First-principles data

| Crystal | Space group | Theory | Remark | Magnetic moment [μB per atom] |
|---|---|---|---|---|
| trigonal RuCoIr | P3m1, trigonal | GGA-PBEsol | not the ground state | 0.43 |